Computed values

Formula  Space group  Case  Theory  Remark  Result
hexagonal Ti2AlC  P6_3/mmc, no. 194  rhodium diffusing by the vacancy mechanism, on Al's site, paired with a vacancy of Al  optB86b-vdW on r2SCAN geometries  not checked against measurements; activation energies built on it missed their lab check  migration barrier within the (001) plane 0.84 eV; highest transition-state energy among the impurity hops, referenced to the ground-state impurity–vacancy complex 0.26 eV
hexagonal TiB2  P6/mmm, no. 191  beryllium diffusing by the vacancy mechanism, on Ti's site, paired with a vacancy of Ti  RPBE on r2SCAN geometries  not checked against measurements; activation energies built on it missed their lab check  migration barrier within the (001) plane 4.53 eV; upper limit on the migration energy for diffusion in all three dimensions 8.24 eV; highest transition-state energy among the impurity hops, referenced to the ground-state impurity–vacancy complex 4.53 eV
3C-GaP  -  interstitial argon diffusion, path: the lowest for long-range travel, charge 0  DFT-HSE06  not checked against measurements  Em 0.87 eV; migration volume (positive if pressure raises the barrier) 3.1 Å3; dE_m/dε for in-plane biaxial strain, (001) plane (ε > 0 in tension, min. over orientations) -25 meV/%; highest slope of migration energy vs. tensile biaxial strain in the (001) plane among hop orientations -17 meV/%; smallest signed change in migration barrier per unit tensile strain over all orientations, uniaxial stress along [110] -65 meV/%; upper limit over orientations of the slope of hopping barrier versus tensile strain, uniaxial loading along [110] 48 meV/%
VN  P-6m2  Ge migration by the vacancy mechanism, on V's site, paired with a vacancy of V  RPBE on r2SCAN geometries  not checked against measurements; a structure wasn't relaxed in its final electronic state; activation energies built on it missed their lab check  migration barrier within the (001) plane 2.59 eV; upper limit on the migration energy for diffusion in all three dimensions 2.82 eV; highest transition-state energy among the impurity hops, referenced to the ground-state impurity–vacancy complex 0.46 eV
diffusion of the pair of substitutional S and a vacancy on Si sites along the coincidence interface of tetragonal MoSi2(110) with TiN(001)  -  matched at 6:12 surface cells, rotated by 1.7°, TiN strained by 2.7% and -3.8%  DFT-PBEsol  the same calculation in r2SCAN missed its lab check; an idealized interface  migration energy along [-111] 1.33 eV; migration energy in the plane, orthogonal to [-111] 1.33 eV; lowest-direction migration energy relative to bulk 0.21 eV; migration barrier in the easiest direction minus the bulk's, plus the segregation energy -1.69 eV
cubic RhAl  Pm-3m, no. 221  niobium diffusing by the vacancy mechanism, on Rh's site, paired with a vacancy of Rh  RPBE on r2SCAN geometries  not checked against measurements; an upper bound; activation energies built on it missed their lab check  Em (3D) 3.22 eV; highest transition-state energy among the impurity hops, referenced to the ground-state impurity–vacancy complex 2.47 eV
vacancy diffusion on the Ta sublattice along the (11-22) twin boundary of WC-type TaN  -  -  DFT-PBEsol  not checked against measurements; the defect probably lies lower away from the boundary  migration energy along [1-100] 1.88 eV; migration energy along [11-2-3] 1.71 eV; lowest-direction migration energy relative to bulk -0.16 eV; migration barrier in the easiest direction minus the bulk's, plus the segregation energy -1.34 eV
NbN  P-6m2  Ge migration by the vacancy mechanism, on Nb's site, paired with a vacancy of Nb  RPBE on r2SCAN geometries  not checked against measurements; activation energies built on it missed their lab check  migration barrier within the (001) plane 2.13 eV; upper limit on the migration energy for diffusion in all three dimensions 3.19 eV; highest transition-state energy among the impurity hops, referenced to the ground-state impurity–vacancy complex 0.05 eV
ScAl  Pm-3m  Ti migration by the vacancy mechanism, on Al's site, paired with a vacancy of Al  optB86b-vdW on r2SCAN geometries  not checked against measurements; the whole cell distorts, so it may depend on the cell's size; an upper bound; activation energies built on it missed their lab check  Em (3D) 2.66 eV; highest transition-state energy among the impurity hops, referenced to the ground-state impurity–vacancy complex 1.62 eV
ZrC  Fm-3m  Rh migration by the interstitial mechanism  DFT-r2SCAN  not checked against measurements  Em (3D) 1.40 eV; formation energy of the highest transition state for Rh migration, referenced to bulk Rh 7.73 eV; relative energy of the true interstitial configuration, referenced to the most stable configuration with the atom on a host site 0.82 eV; direct interstitial hopping barrier (no intermediate substitutional configuration) 0.58 eV
hexagonal Hf  P6_3/mmc, no. 194  tin diffusing by the vacancy mechanism, on Hf's site, paired with a vacancy of Hf  optB86b-vdW on r2SCAN geometries  not checked against measurements  migration barrier within the (001) plane 0.94 eV; upper limit on the migration energy for diffusion in all three dimensions 1.01 eV; highest transition-state energy among the impurity hops, referenced to the ground-state impurity–vacancy complex 0.80 eV; binding energy of the solute–vacancy pair (positive values mean binding) 0.13 eV
cubic Ta  Im-3m, no. 229  interstitial rhodium diffusion  optB86b-vdW on r2SCAN geometries  not checked against measurements; activation energies built on it missed their lab check  migration energy along [010] 0.07 eV; Em (3D) 0.07 eV